Simulation summary

compound  case  functional  remark  result
S* on Si/Ti-terminated TiSi(210)  axes b < c < a, 1.0 S atoms/nm², most stable site  r2SCAN+rVV10 on rescaled rev-vdW-DF2 geometries  the same calculation in rev-vdW-DF2 missed its lab check on pure metals  E_ads(S) vs. H₂S(g) − H₂(g) (exothermic if < 0) -2.03 eV
monoclinic HfO₂  La on the Hf site next to S on the O site (LaHf–SO), charge 0, spin 1/2, on the O site with 3 Hf at a mean 2.08 Å, about C1 symmetry, nucleus: O with 3 Hf at 2.06 to 2.24 Å and 1 S at 2.32 Å, 2.32 Å from the atom with the most spin  HSE06  this charge is never the stable one  a_iso(¹⁷O) -59.0 MHz; electron–nuclear dipolar coupling constant T for ¹⁷O (A∥ = A_iso + 2T) -49.9 MHz; ¹⁷O quadrupolar coupling constant CQ -3.44 MHz; EFG asymmetry parameter η 0.26; integrated spin magnetization in the atom's Voronoi volume 0.296 electrons; site-projected net spin of s character (PAW sphere) 0.009 electrons
amorphous In-Zn mixed oxide with a molar In-to-Zn ratio of 1:3  Zn atom (bonded to 4 O; 2.77 Å from the defect) at interstitial H (charge -1; as H on metal; nearest metals Zn at 1.6 Å, Zn at 1.7 Å, Zn at 2.8 Å, Zn at 3.1 Å and Zn at 3.2 Å)  r2SCAN  such values missed their lab check; a learned potential made the glass; usually not the lowest form at this charge; includes a lasting rearrangement of the glass  nuclear quadrupole coupling constant C_Q of ⁶⁷Zn 30.5 MHz; EFG asymmetry parameter η 0.16
amorphous 3:2:1 indium-gallium-zinc oxide  In atom (with a share of the trapped electrons; neighbours O at 2.12, 2.18, 2.26 and 2.45 Å; nearest metal Ga at 3.10 Å; 1.76 Å from the defect) at an O vacancy (charge 0; the missing O was bonded to 2 In and 1 Ga; nearest metals In at 1.5 Å, In at 1.8 Å, Ga at 2.2 Å, In at 3.6 Å and Ga at 3.7 Å)  HSE06 ΔSCF on r2SCAN geometries  not checked against measurements; a learned potential made the glass; the structure isn't a minimum in HSE06  EB(In 3d) − ⟨EB(In 3d, defect-free film)⟩ -0.28 eV